Computed values

CoCa6N5 (P6_3/mcm, No. 193) by DFT-r2SCAN -> largest spin magnetic moment in an atom-centered sphere 2.31 Bohr magnetons